DFT results

a Si dangling bond bonded to two O atoms and one Si atom near the interface between SiO<sub>2</sub> and Si(001) in model 2 (0.9 Å into the amorphous SiO2 from interface 1, total charge 0, reaction: Si-F + H2O → Si-OH + HF) was studied in HISS (remark: one path at one site in one model; the products have a lower arrangement; not checked against measurements), where its energy of the reaction end point, taking the isolated charge-neutral passivated site plus H<sub>2</sub>O(g) as zero equals 0.30 eV.
a Ga dangling bond (backed by three N) near the interface of SiO2 on the polar faces of GaN (0.7 Å into the GaN from interface 1, the Ga face, (0001), of GaN against SiO2, total charge 0, reaction: among the atoms of Ga-F + H2O, a step that breaks Ga-O, Ga-F and O-H and forms Ga-O, Ga-O and F-H) was studied in RPBE (remark: one path at one site in one model; an end point may not be fully relaxed; may include a change elsewhere in the stack; the path dips below its end; not checked against measurements), where its energy of the reaction end point, taking the isolated charge-neutral passivated site plus H<sub>2</sub>O(g) as zero equals 0.51 eV.
Within r2SCAN, a near-interfacial As-centered dangling bond in Al<sub>2</sub>O<sub>3</sub>-on-In<sub>0.5</sub>Ga<sub>0.5</sub>As(110) (back-bond atoms: 2 Ga, 1 In) (1.1 Å into the In0.5Ga0.5As from interface 2, the lower (110) face of In0.5Ga0.5As against Al2O3, total charge 0, reaction: As-H + H2O → As-OH + H2) (remark: one path at one site in one model; an end point may not be fully relaxed; not checked against measurements) is found to have an energy of the reaction end point, taking the isolated charge-neutral passivated site plus H<sub>2</sub>O(g) as zero of 0.59 eV.